Q: What does EAM (force field) give for CoNi2Cu (P4/mmm)?
A: The volume is 11.2 Å³ per atom.